ZB InP, complex of magnesium substituting for indium and nitrogen substituting for phosphorus, defect charge -1, point group C3v
functional: RPBE at r2SCAN's lattice
Mg–N bond length at the defect (64-site supercell, single k-point): 2.128 Å